compound	space group	system	method	result	experiment
Cd2MgS3(11-20) surface	P3m1, no. 156	slab thickness = 8.2 Å	SevenNet-0 (machine-learned potential)	surface energy γ 0.44 J m⁻²	-
2H-SnS2	P-3m1, no. 164	atomically thin sheet, thickness of 2 layers	HSE06	valence band maximum below the vacuum level 7.32 eV	SnS2 (P-3m1): ionisation energy = 6.44 eV (single crystal, 300 K, slight surface contamination, possible band bending, XPS)
NiAl7	C2/m	-	PBEsol	unit-cell parameter a 5.545 angstrom; lattice parameter b 5.545 angstrom; c-axis length 8.265 angstrom	-
V2Al5(100) surface	P4/mbm, no. 127	slab thickness = 9.0 Å	PBE	density of states within about 0.2 eV of the Fermi energy 0.925 states/eV per atom	-
TaNbC	P3m1, no. 156	P on the C site, 1 of 9 replaced	PBEsol	substitution energy E_sub 1.42 eV	-
RbAu3O2	P-3m1, no. 164	neutral Au vacancy defect, 36-atom supercell	PBE	mean outward NN displacement Δr around the defect 0.152 angstrom; maximum change in position of a host atom 0.694 angstrom	-
wurtzite MgO	P63mc	(10-10) surface, 8.6 Å film	HSE06@PBE	valence band maximum below the vacuum level 6.77 eV	MgO (Fm-3m): ionisation energy = 6.7 eV (MIES)
SnGe2SeTe2(11-20) surface	P3m1, no. 156	slab thickness = 8.3 Å	PBEsol	surface energy γ 0.34 J m⁻²	-